r2SCAN predicts that Hf5Au3 (P4/mmm) (+1.5% shear strain between [110] and [001]) has a density of states within about 0.2 eV of the Fermi energy of 0.634 states/eV per atom, a ΔE vs. the undeformed cell of 0.916 meV per atom and a shear stress τ of 1.026 GPa.

LDA gives VGe2 (P6_222) (+2% biaxial strain in (0001), no Poisson relaxation) (remark: doubtful: the average over energy may be far from the value at the Fermi level itself, and can even change the other way) a density of states within about 0.2 eV of the Fermi energy of 0.615 states/eV per atom.

r2SCAN gives HfFeBC (P4/nmm) ((001) in-plane biaxial strain of +1.5%) (remark: not the ground state) a density of states within about 0.2 eV of the Fermi energy of 0.383 states/eV per atom, a near-E_F spin polarization of -17.85 % and a highest spin magnetic moment among all atomic sites of 1.898 μB.

r2SCAN predicts that PtCu3Al3 (R3m) has a density of states within about 0.2 eV of the Fermi energy of 0.340 states/eV per atom.

AM05 predicts that Hf4Mo3 (R-3m) (in the Nb4Mo3 lattice) has a density of states within about 0.2 eV of the Fermi energy of 1.255 states/eV per atom.

r2SCAN predicts that Co7Pd (P-6m2) has a density of states within about 0.2 eV of the Fermi energy of 0.788 states/eV per atom, a near-E_F spin polarization of -68.23 % and a highest spin magnetic moment among all atomic sites of 1.911 μB.

LDA gives a sheet of FeCl2 (on the lattice of CuCl2) a density of states within about 0.2 eV of the Fermi energy of 1.105 states/eV per atom, a near-E_F spin polarization of -99.84 % and a highest spin magnetic moment among all atomic sites of 3.445 μB.

rMS-RPBEl predicts that CV2 (P-3m1) (-1.2% uniaxial deformation along [0001]) has a density of states within about 0.2 eV of the Fermi energy of 0.443 states/eV per atom and an avg. Fermi velocity v_F of 2.335 10⁵ m/s.